First-principles data

With PBEsol, we obtain for Ni substituting for Co (next to 2 Co, 2 Fe and 8 Pt) in FeCoPt2 (Cmmm) (12.5% Ni) a D(E) averaged from about 0.4 eV below to about 0.4 eV above E$_F$ of 1.005 states/eV per atom, a spin polarization P close to the Fermi level of -45.39 %, a total spin magnetic moment of the cell of 43.19 Bohr magnetons and a largest local spin magnetic moment μ$_{spin}$ of 3.003 Bohr magnetons.
Calculations on TaNbO$_5$ (Cm) with PBE yield a maximum zone-centre phonon frequency ω$_{max}$ of the modelled cell of 949.3 cm-1 and an E$_{mix}$ (ref. Ta$_2$O$_5$ and Nb$_2$O$_5$, both C2/m) of 1.951 meV per atom.